First-principles data

With DD-r2SCANH, we obtain for orthorhombic lanthanum indate a theoretical largest Eg near the Fermi energy of 5.294 eV and a theoretical ε(lowest unoccupied) − ε(highest occupied) of 5.294 eV.